First-principles data

When CsCl-type ScAg is calculated with r2SCAN, the density is 6.37 g cm⁻³, the ΔE vs. competing phases is -22 meV/atom, the cohesive energy per atom is 3.71 eV/atom and the N(EF) is 0.68 per eV per atom. When triclinic As16S17 (P1) is calculated with r²SCAN+rVV10, the density is 3.36 g cm⁻³, the ΔE vs. competing phases is 26 meV/atom and the cohesive energy per atom is 3.21 eV/atom. We ran r2SCAN on tetragonal Ba4SrO5 (I4/m) and found that its density is 5.82 g cm⁻³, its ΔE vs. competing phases is 15 meV/atom and its cohesive energy per atom is 5.20 eV/atom. When ZnSc2O4 spinel is calculated with r2SCAN, the density is 4.38 g cm⁻³, the ΔE vs. competing phases is 41 meV/atom and the cohesive energy per atom is 6.17 eV/atom. We ran HSEsol on monoclinic HgIn4Te3 (P2/c) and found that its density is 7.55 g cm⁻³ and its ΔE vs. competing phases is 69 meV/atom. We ran r2SCAN on GdBi4O8 (Cm) and found that its density is 8.75 g cm⁻³, its ΔE vs. competing phases is 111 meV/atom, its cohesive energy per atom is 4.38 eV/atom and its N(EF) is 0.05 per eV per atom. We ran r²SCAN+rVV10 on Mg2HgCdSe4 (I-42m) and found that its density is 5.15 g cm⁻³, its ΔE vs. competing phases is 26 meV/atom and its cohesive energy per atom is 3.02 eV/atom. When chalcopyrite AgGaS2 (I-42d) is calculated with r²SCAN+rVV10, the density is 4.73 g cm⁻³, the ΔE vs. competing phases is -61 meV/atom and the cohesive energy per atom is 3.71 eV/atom. Measurements on AgGaS2 (I-42d) find a density of 4.72 g/cm³ (chalcopyrite, X-ray).